Formula & Case & Theory & Remark & Result \\
\hline
cleavage of free BiF$_3$⁺ into BiF$_2$ and F with the charge retained on the F fragment & - & ωB97M-V//ωB97X-D3(BJ) & not checked against measurements & fragmentation energy at 0 K 9.33 eV \\
CuAu-type In$_{0.5}$Ga$_{0.5}$As & Sn$_{In}$, In and Ga in alternate (001) planes (the real alloy is mostly random), charge +1 & r²SCAN & such values missed their lab check, which had only other elements; one k-point can split like atoms by about 0.3 eV & In 3d binding-energy shift from the defect-free crystal in the initial-state approximation (average of 4 atoms 4.2 Å from the defect center) 0.24 eV; Ga 2p binding-energy shift from the defect-free crystal in the initial-state approximation (average of 7 atoms 4.2 Å from the defect center) 0.26 eV \\
L12 LiAl$_3$ & - & PBEsol + Boltzmann transport & the same calculation in r2SCAN missed its lab check & phonon-limited electrical resistivity at 295 K 4.67 μΩ·cm; phonon-limited electrical resistivity at 373 K 6.17 μΩ·cm; phonon-limited electrical resistivity at 673 K 11.8 μΩ·cm \\
CH$_3$OH* → CH$_2$OH* + H* step on the Ni-terminated δ-Ni$_2$Si(100) slab (axes b < a < c) & - & harmonic transition-state theory on rev-vdW-DF2 & this method missed its lab check on barriers & log10 of the forward rate constant in s⁻¹ at 200 °C 3.6; log10 of the forward rate constant in s⁻¹ at 300 °C 5.0; log10 of the forward rate constant in s⁻¹ at 400 °C 6.1; base-10 logarithm of the per-site reverse rate constant in s⁻¹ at 300 °C and unit coverages 8.9; log10 of the probability of reaction per surface impingement from the gas at 300 °C -4.2 \\
LaF3(0001) & ligand transfer F* + Si(CH3)4 → CH3* + SiF(CH3)3, which hands CH3 to a top La atom (originally bonded to 9 F), 1.33 nm² cell & transition-state theory on r2SCAN+rVV10 & this method missed its lab check on barriers & log10 r (r in s⁻¹ per free site) from the gas phase at 1 Torr, 150 °C -18.9; log10 r (r in s⁻¹ per free site) from the gas phase at 1 Torr, 250 °C -15.1; log10 r (r in s⁻¹ per free site) from the gas phase at 1 Torr, 350 °C -12.5; log10 of the rate coefficient in s⁻¹ for crossing the activation barrier from the adsorbed state, 150 °C -12.9; log10 of the rate coefficient in s⁻¹ for crossing the activation barrier from the adsorbed state, 250 °C -8.2; log10 of the rate coefficient in s⁻¹ for crossing the activation barrier from the adsorbed state, 350 °C -4.9 \\
pristine (100) surface of TiN & reaction [C4H10O3P]* + Mo(PhEt)2 → [C4H10O3P]Mo(PhEt)* + PhEt (Mo(PhEt)2 = bis(ethylbenzene)molybdenum) at a full inhibitor layer of butylphosphonic acid (bound by BuPO3H2 → PC4H10O3* + ½ H2; 5.6 per nm²), less one molecule per cell,, 1.78 nm² cell & r2SCAN+rVV10 & not checked against measurements; from a constrained structure, not a true saddle; its electronic state is in doubt & energy of the transition state with respect to the separated reactants 4.91 eV; activation energy E$_a$ referenced to the adsorbed state 5.49 eV \\
F atom elimination upon electron attachment to isolated CF$_2$BrCF$_2$Br yielding CF$_2$BrCFBr⁻ as fragments held weakly together & parent molecule: 1,2-dibromotetrafluoroethane & ωB97M-V//ωB97X-D3(BJ) & not checked against measurements & thermochemical onset at 0 K 1.99 eV \\
reactant complex of the gas-phase ligand exchange MoO2F2 + SiH3N(CH3)2 → MoO2(N(CH3)2)F + SiH3F & singlet & PW6B95-D3(BJ)//ωB97X-D3(BJ) & not checked against measurements & enthalpy relative to the separated reactants at 298 K -81.9 kJ/mol \\
gas-phase reaction e + WOBr$_4$ → WOBr$_3$ + Br⁺ + 2e & - & r2SCAN-D4//ωB97X-D3(BJ) & not checked against measurements & thermochemical onset at 0 K 14.18 eV \\
(Zn, V) co-doped layered hexagonal AlN with 4.17% Zn and 2.08% V on the cation sites, layers held flat & stress-free, one quasi-random Al45Zn2VN48 cell & LDA & not checked against measurements & lattice parameter a 3.279 angstrom; lattice constant c 4.133 angstrom \\
an isolated pair of neutral Rh and Ir atoms & lowest electronic state found, head-on collision, by centre-of-mass energy & scalar-relativistic PBE0 & not checked against measurements; lacks spin-orbit coupling, which matters here & minimum interatomic separation R$_{min}$ in a collision at 1 eV 1.787 angstrom; minimum interatomic separation R$_{min}$ in a collision at 3 eV 1.721 angstrom; minimum interatomic separation R$_{min}$ in a collision at 10 eV 1.589 angstrom; minimum interatomic separation R$_{min}$ in a collision at 30 eV 1.408 angstrom; minimum interatomic separation R$_{min}$ in a collision at 100 eV 1.176 angstrom \\
CF$_2$* → CF* + F* on Ir(211) & - & r2SCAN+rVV10//rev-vdW-DF2 & the same calculation in rev-vdW-DF2 missed its lab check & intrinsic activation energy of the surface step, from the adsorbed reactant 0.68 eV \\
AlNb$_4$C$_3$ MAX phase & r2SCAN structure & PBEsol + Boltzmann transport with a constant relaxation time & the same calculation in r2SCAN missed its lab check on Hall coefficients for a constant mean free path; so anisotropic that a polycrystal's value can lie far from the mean & weak-field ordinary Hall coefficient at 295 K with the magnetic field along the a axis -8.48 ×10⁻¹⁰ m³/C; R$_H$ (ordinary, B → 0, B ∥ c, T = 295 K, negative if electron-like) -3.95 ×10⁻¹⁰ m³/C; direction-averaged ordinary low-field Hall coefficient R$_H$ at 295 K (negative for electrons) -6.97 ×10⁻¹⁰ m³/C \\
Cl substituting for Ni at the Σ11 (113)[1-10] symmetric tilt grain boundary in fluorite NiSi2 & one solute atom per 0.72 nm² & RPBE & not checked against measurements; the solute relaxes over 1 Å off that site & solute binding energy at the most stable site relative to a substitutional site in bulk NiSi$_2$, negative if bound -2.31 eV \\
Au-for-W substitution in a freestanding 2H-phase WS$_2$ monolayer & - & HSE06 & a lower bound, as the guest's own compounds aren't counted; not checked against measurements & E^f(q = 0) at the W-rich limit, Au chemical potential set by bulk fcc Au 7.38 eV; E^f(q = 0) at the S-rich limit, Au chemical potential set by bulk fcc Au 4.63 eV \\
gas-phase dissociation HfCp(OMe)3 → Hf(OMe)3 + Cp & - & ωB97M-V//ωB97X-D3(BJ) & not checked against measurements & BDE(0 K) 4.22 eV \\